formula  symmetry  case  theory  remark  specific surface energy [J/m2]
Ti3W2O12(010) surface  Pbcn, #60  -  DFT (r2SCAN)  perhaps lowered by a distortion  0.72
Pb5Zr3Ti2O15(010) surface  Cm, #8  -  DFT (r2SCAN)  -  1.12
TiW3N4(221) surface  Pm-3m, #221  -  DFT (r2SCAN)  perhaps lowered by a distortion  0.42
Mg2BiN(0001) surface  R-3m, #166  -  DFT (r2SCAN)  -  0.76
CaCd2Sb2(10-11) surface  P-3m1, #164  -  DFT (r2SCAN)  -  0.36
A15 Mo3Pt  Pm-3n  (111) surface  DFT (r2SCAN)  -  2.90
YSc3S6(10-1) surface  P2_1/m, #11  -  r2SCAN+rVV10  -  0.90
Nb5In(100) surface  Cmmm, #65  -  DFT (r2SCAN)  -  2.14
Ag3ZnIn  P-1  (201) surface  DFT (r2SCAN)  -  0.74
V13Re2  P-1  (1-10) surface  DFT (r2SCAN)  -  2.89
(C4H4N2)(C2I2)  P-1  (-111) surface  r2SCAN+rVV10  -  0.17
Nb2AlB6(0001) surface  P6/mmm, #191  -  r2SCAN+rVV10  -  1.60